## orthorhombic dysprosium cobaltite in Pnma, at a temperature of 600 K
r2SCAN+U results
50% quantile of the κ$_{L}$-weighted phonon frequency distribution for a 100 nm grain size: 81 cm⁻¹
90% quantile of the κ$_{L}$-weighted phonon frequency distribution for a 100 nm grain size: 312 cm⁻¹

## monoclinic Ba$_{2}$Ni$_{2}$ClF$_{7}$ in P2$_{1}$/m, at a temperature of 300 K
r2SCAN+U results
50% quantile of the κ$_{L}$-weighted phonon frequency distribution for a 100 nm grain size: 51 cm⁻¹
90% quantile of the κ$_{L}$-weighted phonon frequency distribution for a 100 nm grain size: 217 cm⁻¹

## BaCr4S7 in P21/c, at 600 K
r2SCAN meta-GGA results
50% quantile of the κ$_{L}$-weighted phonon frequency distribution for a 100 nm grain size: 84 cm⁻¹
90% quantile of the κ$_{L}$-weighted phonon frequency distribution for a 100 nm grain size: 212 cm⁻¹

## AlVMoO7 in Pnma, at 600 K
r2SCAN meta-GGA results
50% quantile of the κ$_{L}$-weighted phonon frequency distribution for a 100 nm grain size: 96 cm⁻¹
90% quantile of the κ$_{L}$-weighted phonon frequency distribution for a 100 nm grain size: 618 cm⁻¹

## calcite-type FeBO3 in R-3c, at 600 K
r2SCAN+U results
50% quantile of the κ$_{L}$-weighted phonon frequency distribution for a 100 nm grain size: 145 cm⁻¹
90% quantile of the κ$_{L}$-weighted phonon frequency distribution for a 100 nm grain size: 305 cm⁻¹

## Dy2CuB8O16 in #14, T/K = 600
r2SCAN meta-GGA results
50% quantile of the κ$_{L}$-weighted phonon frequency distribution for a 100 nm grain size: 95 cm⁻¹
90% quantile of the κ$_{L}$-weighted phonon frequency distribution for a 100 nm grain size: 779 cm⁻¹

## La2SiO4Te in Pbcm, at 300 K
r2SCAN meta-GGA results
50% quantile of the κ$_{L}$-weighted phonon frequency distribution for a 100 nm grain size: 65 cm⁻¹
90% quantile of the κ$_{L}$-weighted phonon frequency distribution for a 100 nm grain size: 244 cm⁻¹

## rhombohedral SrBiFeTiO$_{6}$ in R3, at a temperature of 300 K
r2SCAN+U results
50% quantile of the κ$_{L}$-weighted phonon frequency distribution for a 100 nm grain size: 60 cm⁻¹
90% quantile of the κ$_{L}$-weighted phonon frequency distribution for a 100 nm grain size: 248 cm⁻¹